Crystal	Space group	Case	Method	Remark	Result
CaLa3	P-6m2	-	r²SCAN	doubtful	avg. Fermi velocity vF 1.901 10⁵ m/s
ScZrInGa	P4mm	-	HSE06	doubtful	avg. Fermi velocity vF 3.741 10⁵ m/s
MnAu2	I4/mmm	-	PBEsol	doubtful	avg. Fermi velocity vF 8.036 10⁵ m/s
Si3Sn	Pm-3m	-	LDA (VWN)	-	avg. Fermi velocity vF 10.33 10⁵ m/s
CsCl-type MnPd	-	-1% (110) biaxial strain	PBEsol	not the ground state; doubtful	avg. Fermi velocity vF 4.867 10⁵ m/s
W3Ti	Fm-3m	-	PBEsol	-	avg. Fermi velocity vF 5.909 10⁵ m/s; intraband plasma frequency ωp (isotropic average) 7.591 eV; ⟨ρλ⟩ (orientational average) 6.238 10⁻¹⁶ Ω m²
ZrS	P4/nmm	ε_biax = +1.6% in the (110) plane, all other strains zero	PBEsol	doubtful	avg. Fermi velocity vF 4.882 10⁵ m/s
alpha-NiS	P63/mmc	-	AM05	doubtful	avg. Fermi velocity vF 3.540 10⁵ m/s